DFT results

SiCl2I_ad → SiCl2_ad + I_ad on the (010) facet of ScSi terminated by both Sc and Si (axis lengths c < a < b) by optB88-vdW//rev-vdW-DF2 (remark: not checked against measurements) → energy of reaction with all species adsorbed separately -1.25 eV
amorphous SiBCN with 8% H (modelled as Si28B24N54C8H10), reaction B-C + CH3OH → B-OCH3 + H-C of one molecule with one B-C bond, at one 1.6 Å bond picked as typical, with the attacked B bonded to 2 N and 1 C, and the leaving C to 2 B and 2 Si at angles of 92°, 118° and 121° to the bond by transition-state theory on r²SCAN+rVV10 (remark: not checked against measurements; the glass is a bond-switching model; other bonds change too; this glass's gap and easiest reactions may be those of defects; includes the molecule's move from another atom, where it may react more easily; no tunnelling or back reaction) → common logarithm of the rate constant in s⁻¹ at T = 400 °C, given a molecule neighboring the bond -13.3, common logarithm of the rate constant in s⁻¹ at T = 900 °C, given a molecule neighboring the bond -2.8
AlN(0001) slab with three F adatoms per four first-layer Al atoms, surface F atom (bonded to Al, and to Mo of the adsorbate; 0.1 Å below the adsorbate-free surface's top heavy atom) beside intact adsorbed MoO2Cl2, coverage 1.00 per nm² by PBEsol ΔSCF on r²SCAN+rVV10 geometries (remark: its lab check passed, but had no case like this; the slab has an unscreened polarization field; the slab's own field lowers the top's lines by roughly 0.55 eV against the substrate's; a bond of the surface opens) → F 1s binding energy (referenced to the vacuum level of the adsorbate-free surface, calibrated to one measured line) 691.72 eV
amorphous oxide with a metal composition of In:Ga:Zn = 2:1:2, O atom (neighbours In at 2.12 Å (which has 5 O), In at 2.13 Å (5 O), In at 2.27 Å (4 O); 4.45 Å from the defect) at an O vacancy holding one H (charge 0; as H on metal; the missing O was bonded to 1 In and 3 Zn; nearest metals Zn at 1.8 Å, Zn at 2.3 Å, Zn at 2.3 Å, In at 3.1 Å and Zn at 3.6 Å) by LAK on r²SCAN geometries (remark: a learned potential made the glass; this form is never the stable one in HSE06) → s contribution to the local spin moment in the PAW sphere 0.008 electrons, p-orbital spin population in the atom's PAW sphere 0.071 electrons
reaction Ru(dmbd)(CO)3* → Ru(CH3C(CH)C(CH2)CH3)(CO)3* + H* on Ru(10-15) precovered with 1.2 dmbd per nm², 1.69 nm² cell, dmbd: 2,3-dimethylbutadiene by r²SCAN+rVV10//rev-vdW-DF2 (remark: the same calculation in rev-vdW-DF2 missed its lab check on clean surfaces' barriers; an adsorbed state may be short-lived) → barrier height from the adsorbed reactant to the transition state 0.43 eV
zinc-blende gallium monophosphide, substitutional Ir on the Ga site (Ir_Ga) by HSE → dNN(Ir–P) at q = +2 2.26 Å, Ir off-site displacement, q = +2 0.07 Å, dNN(Ir–P) at q = 0 2.26 Å, Ir off-site displacement, q = 0 0.21 Å, dNN(Ir–P) at q = -1 2.26 Å, Ir off-site displacement, q = -1 0.18 Å
α-cristobalite SiO2 (101) with silanol number αOH = 4.9 nm⁻² (single silanols), surface O atom (bonded to Si, and to W of the adsorbate; 0.3 Å below the adsorbate-free surface's top heavy atom) beside the adsorbed product of the step O-WCl4* + BEt3 → O-WEtCl3* + BEt2Cl (earlier: WCl5 binds at O-H and loses Cl as HCl), coverage 0.61 per nm² by HSE06 ΔSCF on r²SCAN+rVV10 geometries (remark: its lab check passed, but had no case like this; the product may have lower forms) → O 1s binding energy (referenced to the vacuum level of the adsorbate-free surface, calibrated to one measured line) 538.03 eV, ΔEB(O 1s) relative to the substrate line 0.08 eV
wet-etch step in which HF in water breaks the Ge-O bond of Ge(OH)3-OSiH3 (cluster model of the oxide formed on SiGe), 1 further explicit water, etchant at 1 mol/L, associative path by PBE0-D3(BJ)/SMD//B3LYP-D4 (remark: this method missed its lab check; the change with temperature is unreliable) → log10 of the Eyring rate constant per bond (s⁻¹) at 80 °C and 1 M etchant 4.3
amorphous Ga-Zn mixed oxide with a molar Ga-to-Zn ratio of 1:5, O atom (bonded to 4 Zn; 3.96 Å from the defect) at interstitial H (charge -1; as a hydroxyl; nearest metals Ga at 2.4 Å, Zn at 2.6 Å, Zn at 2.7 Å, Zn at 2.8 Å and Zn at 2.8 Å) by r²SCAN (remark: not checked against measurements; a learned potential made the glass; metals trap two of the electrons, and in HSE06 such forms are almost never as stable as charge +1; includes a lasting rearrangement of the glass; without the cell's charged background, about 0.2 eV higher per unit of positive charge; with the core hole its sign may differ) → O 1s binding energy shift in the initial-state approximation, relative to the O mean in the pristine film 0.21 eV, initial-state O 1s core-level binding energy shift relative to the same atom in the defect-free structure 0.02 eV
sphalerite-structure ZnO:(Na,Ga) with 8.33 at.% Na and 8.33 at.% Ga relative to all cations, stress-free, one quasi-random Zn40Na4Ga4O48 cell by DFT-LDA (remark: not checked against measurements) → total energy difference with respect to the wurtzite phase -0.3 meV per formula unit
aqueous cleavage of the Si-H bond of SiH(CH3)2-H (a cluster model of hydrogen-rich SiC or SiCO) by F⁻, 3 further explicit waters, etchant at 1 mol/L, associative path by r²SCAN-D4/SMD//B3LYP-D4 (remark: this method missed its lab check) → G(reactant complex) − G(separated reactants) at 25 °C 30.7 kJ/mol, activation free energy from the separated reactants to the first transition state (Si–F bond formation) at 25 °C 85.5 kJ/mol, ΔG(IM2) relative to isolated reactants (bond cleaved, new group on central atom, T = 25 °C) 86.6 kJ/mol, relative Gibbs energy of the third transition state (hydrogen transfer, 25 °C, separated reactants = 0) 85.1 kJ/mol, relative free energy of the product complex (PC) at 25 °C, with the sum of the isolated reactants set to zero -8.9 kJ/mol
adsorbate-free Ni(111) surface, ordered monolayer of the carboxylic acid C7HF5O2 (R-COOH → RCOO* + ½ H2, R = pentafluorophenyl) by optB88-vdW on rev-vdW-DF2 geometries (remark: this kind of calculation missed its lab check) → most stable coverage by energy per molecule (among 2.75, 3.21 and 3.85) 3.85 molecules/nm²
intermediate of the gas-phase oxygen transfer Ru(CO)3 + N2O → RuO(CO)3 + N2, singlet, in which the incoming O or N is bound to a CO's carbon, off the path by PBE0-D3(BJ)//ωB97X-D3(BJ) (remark: not checked against measurements) → enthalpy minus the summed enthalpies of the isolated reactants, all at 298 K -342.3 kJ/mol
amorphous In-Zn mixed oxide with a molar In-to-Zn ratio of 2:1, O atom (bonded to 4 In; 2.96 Å from the defect) at interstitial H (charge +1; as a hydroxyl; nearest metals In at 2.6 Å, In at 2.7 Å, In at 2.7 Å, Zn at 2.8 Å and In at 2.9 Å) by r²SCAN (remark: not checked against measurements; a learned potential made the glass; includes a lasting rearrangement of the glass; without the cell's charged background, about 0.2 eV higher per unit of positive charge; with the core hole its sign may differ) → O 1s binding energy shift in the initial-state approximation, relative to the O mean in the pristine film 0.20 eV, initial-state O 1s core-level binding energy shift relative to the same atom in the defect-free structure -0.11 eV
Mo_Ni at the (101) twin boundary of MnP-type NiSi, one solute atom per 1.01 nm² by GGA-PBEsol (remark: not checked against measurements; the fracture surfaces are metastable) → Rice-Wang change in cleavage work per impurity atom (negative when embrittling), impurity at its minimum-energy site on either cleaved surface -1.26 eV
near-interface V_O for SiO2 on polar 4H-SiC faces, model 3, 3.8 Å into the amorphous SiO2 from interface 1, the Si face, (0001), of 4H-SiC against SiO2, at a site bonded to 2 Si by HSE (remark: one site in one model; shallow levels aren't counted; includes a wider rearrangement of the stack; its rebonding leaves an atom further out short of a bond) → stable charge state at the VBM of 4H-SiC 2 e, thermodynamically stable charge state with the Fermi level at the 4H-SiC CBM 0.00 e
4H-carborundum, complex formed by substitutional Cl on the C site and substitutional vanadium on the Si site, 4H polytype, charge +2, spin 1, on the quasi-cubic site of C and the quasi-cubic site of Si, about C3v symmetry, nucleus: Si with 4 C at 1.84 to 1.91 Å, 3.17 Å from the atom with the most spin, mean of 6 alike by DD-PBE0 on HSE06 geometries (remark: the isotropic part lacks core polarization) → ²⁹Si isotropic hf coupling (Axx + Ayy + Azz)/3 -5.33 MHz, anisotropic HF interaction constant b for ²⁹Si (defined by A∥ = a + 2b) -0.49 MHz
native N atom near the interface of Si4O5N2 on Si(001), 0.1 Å into the amorphous Si4O5N2 from interface 2, total charge +1, reaction: H in a bond of the channel → H on the interface's N by r²SCAN (remark: one path at one site in one model; not checked against measurements) → energy of the transition state relative to the final state 1.83 eV
Ni2Si (space group Pnma), Ca on Si's site, rich limits set by the pure elements or spontaneous vacancies, ignoring other compounds by RPBE on r²SCAN geometries (remark: not checked against measurements) → Ca impurity formation energy in the Ni-rich limit, referenced to bulk Ca 1.09 eV, Ca impurity formation energy in the Si-rich limit, referenced to bulk Ca 2.64 eV
the aqueous cleavage of the Si-N bond of Si(OH)3-N(CH3)SiH3 (a cluster model of SiCN) by HF with H3O⁺, 3 further explicit waters, etchant at 1 mol/L, its parts already together, associative path by ωB97M-V/C-PCM//B3LYP-D4 (remark: this method missed its lab check; ωB97M-V's Si-N barriers are far below those from measured etch rates) → Gibbs free energy of activation ΔG‡ at 25 °C for the greatest climb from the reactants or any previously reached minimum 31.9 kJ/mol, base-10 logarithm of the per-bond Eyring rate in s⁻¹ at 25 °C and a pre-associated etchant concentration of 1 mol L⁻¹ 7.2
aqueous oxidation of the Si-Si bond of SiF-Si across the dimer of a nine-atom cage cut from Si(100) and capped with H (a cluster model of silicon) by HO2⁻, 3 further explicit waters, etchant at 1 mol/L, multistep oxidation by ωB97M-V/SMD//B3LYP-D4 (remark: this method missed its lab check; rough, as its top isn't a saddle) → gas-phase electronic contribution to the activation free energy at 25 °C -68.9 kJ/mol, continuum solvation correction ΔΔG_solv to the free-energy barrier at 25 °C 41.7 kJ/mol, ΔZPE term of the free-energy barrier ΔG‡ at 25 °C 2.1 kJ/mol, thermal enthalpy contribution to ΔG‡ at 25 °C 3.1 kJ/mol, ΔG‡ − ΔH‡ at 25 °C (entropic term, −TΔS‡) 48.1 kJ/mol
ruthenium monoaluminide (space group Pm-3m), Ti randomly substituted for Al, 11.8 per 100 lattice sites, or 24% of the Al sites by GGA-PBEsol → DOS at EF 0.74 states/(eV atom)
hydroxylated m-ZrO2(-111) at a bridging OH coverage of 4.5 nm⁻², C atom (bonded to 3 H and Si; one of 3 alike) of intact adsorbed SiMe3(OMe), coverage 0.75 per nm² by r²SCAN+rVV10 (remark: a bond of the surface opens) → d(C–H) 1.09 Å, d(C–Si) 1.87 Å, vertical offset Δz from the highest non-H atom of the pre-adsorption surface 3.7 Å
anatase cell of 8 TiO2 units in which erbium replaces 2 of the titanium atoms and 1 oxygen atom is missing, lowest arrangement found, stress-free, space group P1 by GGA-PBEsol (remark: not checked against measurements; the anatase cell is probably only metastable; 4f levels left out) → proportion of the valence band edge derived from oxygen states 0.91, proportion of the valence band edge derived from titanium states 0.06, Ti weight at the conduction band minimum (CBM) 0.94, O weight at the conduction band minimum (CBM) 0.05